Calculations on O/Nb/Al/Nb(110) with PET-MAD (a learned potential) yield an O chemisorption energy at 1/4 ML of -6.03 eV, an O adsorption energy (θ = 1/4 → 1/2 ML) of -5.68 eV, an oxygen adsorption energy for the coverage step from 1/2 to 1 ML of -4.88 eV and a wavenumber of the perpendicular mode of adsorbed O at 1/4 ML of 492 cm^-1.
With r²SCAN (VASP, relaxed, spin orbit: False), we obtain for a substitutional indium impurity at the amorphous-Ti<sub>0.50</sub>Si<sub>0.50</sub>-on-Si contact (sample 3, atomic plane 2, Si site 2, first shell of 1 Ti and 4 Si) a bulk-to-site segregation energy of -1.28 eV, a ΔΦ<sub>Bn</sub> of 0.170 eV and a dopant-induced volume change of 9.43 Å3.
With the mean of r²SCAN and BEEF-vdW, we obtain for oxygen on a monolayer of Re on Pt(111) at +3% strain an O chemisorption energy at 1/4 ML of -3.83 eV, an O adsorption energy (θ = 1/4 → 1/2 ML) of -3.56 eV, an oxygen adsorption energy for the coverage step from 1/2 to 1 ML of -3.13 eV, a work function change at 1/4 ML of -0.19 eV, a wavenumber of the perpendicular mode of adsorbed O at 1/4 ML of 457 cm^-1 and an energy change on swapping the surface and subsurface layers under oxygen of 0.50 eV/atom.
Calculations on chemisorbed O on 1 ML W/Th(111) with PET-MAD (a learned potential) yield an O chemisorption energy at 1/4 ML of -9.08 eV, an O adsorption energy (θ = 1/4 → 1/2 ML) of -4.42 eV, an oxygen adsorption energy for the coverage step from 1/2 to 1 ML of -3.99 eV and a wavenumber of the perpendicular mode of adsorbed O at 1/4 ML of 321 cm^-1.
With kinetic Monte Carlo on the mean of r²SCAN and BEEF-vdW, we obtain for oxygen on the (111) face of gold after a 30-langmuir dose of O<sub>2</sub> at 400 K (remark: a saddle wasn't confirmed) an oxygen coverage of 0.00 ML.
With PET-MAD (a learned potential), we obtain for oxygen on a monolayer of Pt on Pt on Ru(0001) at +4% strain an O chemisorption energy at 1/4 ML of -1.98 eV, an O adsorption energy (θ = 1/4 → 1/2 ML) of -1.34 eV, an oxygen adsorption energy for the coverage step from 1/2 to 1 ML of -0.165 eV and a wavenumber of the perpendicular mode of adsorbed O at 1/4 ML of 431 cm^-1.
Calculations on O/Hf(0001) at +3% strain with r²SCAN (our DFT code) yield an O chemisorption energy at 1/4 ML of -6.55 eV, an O adsorption energy (θ = 1/4 → 1/2 ML) of -6.37 eV and a wavenumber of the perpendicular mode of adsorbed O at 1/4 ML of 438 cm^-1.
Calculations on O/W(110) at +1% strain with r²SCAN (our DFT code, four layers) yield an O chemisorption energy at 1/4 ML of -4.41 eV and a work function change at 1/4 ML of -0.10 eV.
With PET-MAD (a learned potential, grain ang: 18, relaxed ang: 13), we obtain for the O-segregated Σ3(111) Mo GB (2-fold cell, interstitial site 1) an energy of segregation per defect of -2.15 eV and a GB excess volume of 0.311 Å.
With r²SCAN, we obtain for the Ru(11-24) GB with S_i at site 2 an energy of segregation per defect of -1.99 eV, a grain-boundary energy γ<sub>GB</sub> of 0.953 J/m2, a GB excess volume of 0.715 Å and a resistance-area product of 0.832 fΩ m².
With PET-MAD (a learned potential, grain ang: 16, relaxed ang: 12), we obtain for a (20-21) grain boundary in Ru with O in hole 1 and O in hole 3 an energy of segregation per defect of -1.29 eV, a grain-boundary energy γ<sub>GB</sub> of -0.905 J/m2 and a GB excess volume of 0.618 Å.
Calculations on substitutional B on Si site 1 of plane 2, with 4 Si nearest neighbors, in sample 4 of an amorphous Co<sub>0.50</sub>Si<sub>0.50</sub> contact to Si with PET-MAD (a learned potential, unrelaxed) yield a bulk-to-site segregation energy of 0.18 eV.
With PET-MAD (a learned potential), we obtain for oxygen on a monolayer of Mo on W on Nb(110) at +2% strain an O chemisorption energy at 1/4 ML of -4.95 eV, an O adsorption energy (θ = 1/4 → 1/2 ML) of -4.85 eV, an oxygen adsorption energy for the coverage step from 1/2 to 1 ML of -4.29 eV and a wavenumber of the perpendicular mode of adsorbed O at 1/4 ML of 455 cm^-1.
With a tunnelling model on r²SCAN (VASP, relaxed), we obtain for C for Si in plane 1 (site 3, with 1 Pt and 3 Si as neighbours) at a contact of amorphous Pt0.50Si0.50 on Si, sample 1 a log₁₀ of contact resistivity ρ<sub>c</sub> in Ω-cm² of -8.66.
With PET-MAD (a learned potential, unrelaxed), we obtain for boron incorporated interstitially in an amorphous Ti<sub>0.50</sub>(Si,Ge)0.50 film contacting Si<sub>0.5</sub>Ge<sub>0.5</sub> (site 1 of sample 14, with 1 titanium, 1 germanium and 2 silicon neighbors) a bulk-to-site segregation energy of 0.94 eV.
With HSE06 + spin-orbit coupling (our DFT code), we obtain for Sn for Si in the film (site 10, with 4 Ti and 3 Si as neighbours) at a contact of amorphous Ti0.50Si0.50 on Si, wide sample 10 a bulk-to-site segregation energy of -0.526 eV and a ΔΦ<sub>Bn</sub> of -0.0285 eV.